Computed values

Ag₂InGa₂ intermetallic (C2/m); r2SCAN; computed band gap 0.00 eV